{"formula": "amorphous In₂O₃", "case": "O atom (bonded to 3 In; 3.06 Å from the defect) at an O vacancy (charge +2; the missing O was bonded to 3 In; nearest metals In at 2.5 Å, In at 2.9 Å, In at 3.2 Å, In at 3.6 Å and In at 3.8 Å)", "xc": "DFT-r2SCAN", "remark": "such values missed their lab check; a learned potential made the glass; includes a lasting rearrangement of the glass", "¹⁷O quadrupolar coupling constant C_Q [MHz]": -4.45, "quadrupolar asymmetry": 0.86}
{"formula": "gaseous Mo(HCOO)(OH)Br2", "xc": "PBE0-D3(BJ)//ωB97X-D3(BJ)", "remark": "the singlet is spin-contaminated, so the true gap may be twice this", "ΔEST (singlet minus triplet) [kJ mol⁻¹]": 36.5}